Simulation summary

With HSE06+D3, we obtain for hexagonal Mo17ReS36 (P-6m2) a density ρ of 5.50 g/cm^3 and a formation energy with respect to competing phases of 20 meV per atom.

Calculations on tetragonal Li31MnO8Cl16 (P4mm) with r2SCAN meta-GGA yield a density ρ of 2.10 g/cm^3 and a crystal binding energy relative to isolated atoms of 3.65 eV atom⁻¹.

With r2SCAN+rVV10, we obtain for orthorhombic CsKAgTeBr (Cmc21) a density ρ of 4.36 g/cm^3 and a crystal binding energy relative to isolated atoms of 2.99 eV atom⁻¹.

Calculations on W3Ir2ZnC (Fd-3m) with DFT (PBEsol) yield a density ρ of 18.09 g/cm^3, a formation energy with respect to competing phases of 235 meV per atom and a density of states at the Fermi level of 0.78 per eV per atom.